First-principles data

r2SCAN, without spin-orbit coupling, over all directions predicts that Bi3SbO7 in P-1, #2 has a conduction-band effective mass of 0.86 m0.